DFT results

Formula, System, Functional, Remark, "1σ of the initial-state O 1s ΔBE across 24 sites (mean over O within 4 Å of the defect, vs. the same atoms without the defect) [eV]"
In-Zn-O in the amorphous phase (In:Zn at. ratio 1:2), O vacancy holding one H (charge -1; with two electrons trapped on metals), DFT (r2SCAN), not checked against measurements; a learned potential made the glass; with the core hole its sign may differ; most sites may ionize in a larger cell; some sites include a lasting rearrangement of the glass; most sites are probably less stable than at charge +1, 0.09